With r2SCAN meta-GGA, we obtain for orthorhombic AuSc16Mo7O48 [#69] a modulus of rigidity of 86 GPa and a modulus of elasticity of 224 GPa.

With r2SCAN meta-GGA, we obtain for orthorhombic Sc15OsMo8O48 [#42] a modulus of rigidity of 88 GPa and a modulus of elasticity of 230 GPa.

With r2SCAN meta-GGA, we obtain for hexagonal Zr36VGe17N18 [#187] a modulus of rigidity of 82 GPa and a modulus of elasticity of 211 GPa.

With r2SCAN meta-GGA, we obtain for okayamalite (Ca2SiB2O7) a modulus of rigidity of 94 GPa and a modulus of elasticity of 235 GPa.

Calculations on orthorhombic Zr3RhN [#63] with r2SCAN meta-GGA yield a modulus of rigidity of 76 GPa and a modulus of elasticity of 199 GPa.

Calculations on Tl2Ba2Ca3Cu4O12 [I4/mmm] with r²SCAN+rVV10 yield a modulus of rigidity of 60 GPa and a modulus of elasticity of 153 GPa.

With r²SCAN+rVV10, we obtain for cubic Sc2OsSn [#225] a modulus of rigidity of 46.4 GPa and a modulus of elasticity of 125 GPa.

With r2SCAN meta-GGA, we obtain for orthorhombic Zr2Zn3Ga3 [#47] a modulus of rigidity of 79 GPa and a modulus of elasticity of 191 GPa.